Calculations on MgZn (space group #63) with DFT-r2SCAN yield a B0 of 57 GPa.

Calculations on Mn2CoGaN (space group C2/m) with DFT-r2SCAN yield a B0 of 136 GPa.

Calculations on Ta9O21(PO4) (space group #82) with DFT-r2SCAN yield a B0 of 198 GPa.

Calculations on Sc3Co2Pt (space group #123) with DFT-r2SCAN yield a B0 of 117 GPa.

With DFT-r2SCAN, we obtain for BaLa2Ir (space group #160) a B0 of 22 GPa.

Calculations on MnInCrO4 (space group Imma) with r2SCAN+U yield a B0 of 162 GPa.

With r2SCAN+U+rVV10, we obtain for BaCrSn2F8 (space group #2) a B0 of 41 GPa.

Calculations on Ir2AgZn3 (space group Cmmm) with DFT-r2SCAN yield a B0 of 183 GPa.

With DFT-r2SCAN, we obtain for Hf2CN (space group #123) a B0 of 266 GPa.

Calculations on Mg3MnO4 (space group #139) with r2SCAN+U yield a B0 of 163 GPa.

Calculations on Ti2Fe12P7 (space group P-6) with DFT-r2SCAN yield a B0 of 180 GPa.

Calculations on Zn2BrCl3 (space group #25) with r2SCAN+rVV10 yield a B0 of 21 GPa.